DFT results

NbSi2 [P6222], dissolved Ag, rich limits set by the pure elements or spontaneous vacancies, ignoring other compounds | PBEsol on r2SCAN geometries (remark: the same calculation in r2SCAN missed its lab check) | equilibrium Ea for Si-vacancy-assisted diffusion from the ground-state site, Nb-rich 2.52 eV | activation energy for Si-vacancy-mediated diffusion at equilibrium under Si-rich conditions, referenced to the most stable site 4.07 eV
orthorhombic RhSi [Pnma], Au in solid solution, rich limits from the elemental reference phases or the onset of spontaneous vacancy formation, neglecting secondary compound phases | PBEsol on r2SCAN geometries (remark: the same calculation in r2SCAN missed its lab check) | equilibrium Ea for Si-vacancy-assisted diffusion from the ground-state site, Rh-rich 1.85 eV | activation energy for Si-vacancy-mediated diffusion at equilibrium under Si-rich conditions, referenced to the most stable site 7.06 eV